Simulation summary

* H diffusion along the [1-210] symmetric tilt boundary with a (10-13) boundary plane in hcp Ru: RPBE (remark: the same calculation in r2SCAN missed its lab check) segregation energy, E_seg, with respect to the most stable bulk site in Ru (negative for attraction) -0.22 eV